DFT results

crystal; method; remark; result
Cs adatom on a free-standing 1T-PtS2 monolayer containing a single top-layer S vacancy; rev-vdW-DF2 on r2SCAN+rVV10 geometries; the same calculation in r2SCAN+rVV10 missed its lab check; "energy relative to an adatom on the pristine sheet (at its deepest site) -0.87 eV; energy relative to an adatom on the pristine sheet (at the transition state for passing through) 5.43 eV"
one Ta atom on free-standing single-layer h-BN with one missing B atom, under 6% biaxial tensile strain; HSE06+rVV10 on r2SCAN+rVV10 geometries; the same calculation in r2SCAN+rVV10 missed its lab check; "energy relative to an adatom on the pristine sheet (at its deepest site) -11.61 eV; energy relative to an adatom on the pristine sheet (at the transition state for passing through) -11.60 eV"
one carbon atom on free-standing single-layer hexagonal BN containing a single boron vacancy; r2SCAN+rVV10; barely checked against measurements; energy relative to an adatom on the pristine sheet (at its deepest site) -12.20 eV
Na/1H-TaS2 free-standing monolayer with one S2 double vacancy, both S atoms of a column removed (one Na atom); RPBE on rev-vdW-DF2 geometries; the same calculation in r2SCAN+rVV10 missed its lab check; energy relative to an adatom on the pristine sheet (at its deepest site) 0.28 eV
Ga/1H-WSe2 free-standing monolayer with one Se2 double vacancy, both Se atoms of a column removed (one Ga atom); rev-vdW-DF2 on r2SCAN+rVV10 geometries; the same calculation in r2SCAN+rVV10 missed its lab check; "energy relative to an adatom on the pristine sheet (at its deepest site) -1.15 eV; energy relative to an adatom on the pristine sheet (at the transition state for passing through) 1.36 eV"
Sb adatom on a free-standing 1T-ZrS2 monolayer containing a single top-layer S vacancy; r2SCAN+rVV10; "this method missed its lab check; may not be converged"; energy relative to an adatom on the pristine sheet (at the transition state for passing through) 1.47 eV